First-principles data

Ti(OiPr)4 adsorbed on bare wurtzite ZnO(10-10) (intact molecule, surface coverage 0.54 nm^-2) was studied in r2SCAN+rVV10, where its shortest bond from adsorbate O to surface Zn equals 1.94 Å, its shortest bond from adsorbate Ti to surface O equals 1.93 Å, its largest change in Ti-O bond length on adsorption equals 0.231 Å, its largest change in C-O bond length on adsorption equals 0.032 Å and its largest change in C-H bond length on adsorption equals 0.011 Å.